r²SCAN + one-dimensional multiphonon theory with HSE06 coupling predicts that As$_{\mathrm{O}}$ in monoclinic HfO$_2$ (O site in a shell of 3 Hf, mean radius 2.08 Å, charge states 0 and -1 with net moments of 1 μB and 0 μB respectively) (remark: one charge is never the lowest (negative U); the host also self-traps holes; from an extrapolated curve; other routes probably dominate; such values missed their lab check badly, and real capture can be far faster) has a direct multiphonon capture cross-section at 300 K (hole capture at charge -1) of 6.1e-24 cm².
DD-r²SCAN + one-dimensional multiphonon theory with HSE06 coupling predicts that Mn$_{\mathrm{Ga}}$ in InGaZnO$_4$ [P2/m] (ordered-cation model, N↑ − N↓ equivalent to 2 μB at q = +2 and 3 μB at q = +1) (remark: such values missed their lab check badly, and real capture can be far faster) has a direct multiphonon capture cross-section at 300 K (hole capture at charge +1) of 6.9e-20 cm².
r²SCAN + one-dimensional multiphonon theory with HSE06 coupling gives interstitial H in Si2N2O [Cmc21] (net spin 1 μB at charge 0 and 0 μB at charge -1) (remark: one charge is never the lowest (negative U); one vibration describes it poorly; from an extrapolated curve; other routes probably dominate; near or past the s-wave limit, so it only shows fast capture; such values missed their lab check badly, and real capture can be far faster) a direct multiphonon capture cross-section at 300 K (hole capture at charge -1) of 1e-13 cm².
DD-r²SCAN + one-dimensional multiphonon theory with HSE06 coupling gives N$_{\mathrm{Al}}$ in AlN (total magnetization (μB): 0 for q = 0, 1 for q = -1, metastable minimum for q = -1) (remark: a lower electronic state was found; such values missed their lab check badly, and real capture can be far faster) a direct multiphonon capture cross-section at 300 K (electron capture at charge 0) of 7.1e-16 cm².
DD-r²SCAN + one-dimensional multiphonon theory with HSE06 coupling gives Sb$_{\mathrm{Si}}$ in β-Si$_3$N$_4$ (total magnetization (μB): 1 for q = 0, 0 for q = -1, metastable minimum for q = -1) (remark: one charge is never the lowest (negative U); depends on where the coupling is taken; such values missed their lab check badly, and real capture can be far faster) a direct multiphonon capture cross-section at 300 K (electron capture at charge 0) of 3.4e-18 cm².
r²SCAN + one-dimensional multiphonon theory with HSE06 coupling gives v$_{\mathrm{Si}}$ in alpha-quartz SiO$_2$ [P3$_2$21] (total magnetization (μB): 0 for q = 0, 1 for q = -1, metastable minimum for q = -1) (remark: a lower electronic state was found; one charge is never the lowest (negative U); one vibration describes it poorly; from an extrapolated curve; such values missed their lab check badly, and real capture can be far faster) a direct multiphonon capture cross-section at 300 K (electron capture at charge 0) of 1.1e-14 cm².
HISS + one-dimensional multiphonon theory with HSE06 coupling gives Ir$_{\mathrm{Si}}$ in 4H-SiC (Si(h) site, total magnetization 1 μ_B (q = 0) and 2 μ_B (q = -1)) (remark: from an extrapolated curve; such values missed their lab check badly, and real capture can be far faster) a direct multiphonon capture cross-section at 300 K (electron capture at charge 0) of 7.5e-18 cm².
HSE06 + one-dimensional multiphonon theory gives Ni$_{\mathrm{Si}}$ in zinc blende SiGe [F$\bar{4}$3m] (ordered alloy, total magnetic moment 1 μB for q = -1 and 2 μB for q = -2) (remark: the spin is unsure; other routes probably dominate; such values missed their lab check badly, and real capture can be far faster) a direct multiphonon capture cross-section at 300 K (electron capture at charge -1) of 5.9e-20 cm², a direct multiphonon capture cross-section at 150 K (electron capture at charge -1) of 2.1e-22 cm², a direct multiphonon capture cross-section at 450 K (electron capture at charge -1) of 8.7e-19 cm², a direct multiphonon capture coefficient at 300 K (electron capture at charge -1) of 1.2e-12 cm³/s and an activation energy of the capture cross-section near 300 K (electron capture at charge -1) of 0.19 eV.
r²SCAN + one-dimensional multiphonon theory with HSE06 coupling predicts that the (Si$_{\mathrm{i}}$–Sn$_{\mathrm{Si}}$) defect complex in Si (total spin moment of 0 μB in the +2 charge state and 1 μB in the +1 charge state) (remark: one charge is never the lowest (negative U); from an extrapolated curve; other routes probably dominate; near or past the s-wave limit, so it only shows fast capture; such values missed their lab check badly, and real capture can be far faster) has a direct multiphonon capture cross-section at 300 K (electron capture at charge +2) of 7.9e-13 cm².
DD-r²SCAN + one-dimensional multiphonon theory with HSE06 coupling predicts that Y$_{\mathrm{Ge}}$ in Ge (total spin moment of 0 μB in the +1 charge state and 1 μB in the 0 charge state) (remark: it has rearranged away from the named sites; one charge is never the lowest (negative U); such values missed their lab check badly, and real capture can be far faster) has a direct multiphonon capture cross-section at 300 K (hole capture at charge 0) of 1.7e-14 cm².
DD-r²SCAN + one-dimensional multiphonon theory with HSE06 coupling predicts that F$_{\mathrm{i}}$ in GaN (total spin moment of 1 μB in the 0 charge state and 0 μB in the -1 charge state) (remark: one charge is never the lowest (negative U); such values missed their lab check badly, and real capture can be far faster) has a direct multiphonon capture cross-section at 300 K (electron capture at charge 0) of 1.1e-19 cm².
HSE06 + one-dimensional multiphonon theory gives the (H$_{\mathrm{i}}$–v$_{\mathrm{O}}$) defect complex in monoclinic Ga$_2$O$_3$ (O site, CN = 3 (Ga), d$_{avg}$ = 1.91 Å, M = 1 μB (q = +2), 0 μB (q = +1), metastable at q = +1) (remark: one charge is never the lowest (negative U); the pair isn't bound at some charges; near or past the s-wave limit, so it only shows fast capture; such values missed their lab check badly, and real capture can be far faster) a direct multiphonon capture cross-section at 300 K (electron capture at charge +2) of 4.5e-14 cm², a direct multiphonon capture cross-section at 150 K (electron capture at charge +2) of 3.1e-14 cm², a direct multiphonon capture cross-section at 450 K (electron capture at charge +2) of 7.3e-14 cm², a direct multiphonon capture coefficient at 300 K (electron capture at charge +2) of 1e-06 cm³/s and an activation energy of the capture cross-section near 300 K (electron capture at charge +2) of 0.03 eV.
r²SCAN + one-dimensional multiphonon theory with HSE06 coupling predicts that Si on Zr's site in monoclinic ZrO2 [P21/c] (net spin 1 μB at charge +1 and 0 μB at charge 0, in a metastable form at charge 0) (remark: it has rearranged away from the named sites; the host also self-traps holes; from an extrapolated curve; near or past the s-wave limit, so it only shows fast capture; such values missed their lab check badly, and real capture can be far faster) has a direct multiphonon capture cross-section at 300 K (hole capture at charge 0) of 3.4e-16 cm².
HSE06 + one-dimensional multiphonon theory predicts that Fe$_{\mathrm{Al}}$ in α-Al$_2$O$_3$ (total spin moment of 3 μB in the +2 charge state and 2 μB in the +1 charge state) (remark: such values missed their lab check badly, and real capture can be far faster) has a direct multiphonon capture cross-section at 300 K (hole capture at charge +1) of 1e-19 cm², a direct multiphonon capture cross-section at 150 K (hole capture at charge +1) of 1.4e-20 cm², a direct multiphonon capture cross-section at 450 K (hole capture at charge +1) of 2.4e-19 cm², a direct multiphonon capture coefficient at 300 K (hole capture at charge +1) of 8e-13 cm³/s and an activation energy of the capture cross-section near 300 K (hole capture at charge +1) of 0.06 eV.
r²SCAN + one-dimensional multiphonon theory with HSE06 coupling gives P on Ga's site in zinc-blende GaAs [F-43m] (net spin 1 μB at charge +1 and 0 μB at charge 0, in a metastable form at charge 0) (remark: the same atoms are lower as another defect; other routes probably dominate; such values missed their lab check badly, and real capture can be far faster) a direct multiphonon capture cross-section at 300 K (electron capture at charge +1) of 6.4e-14 cm².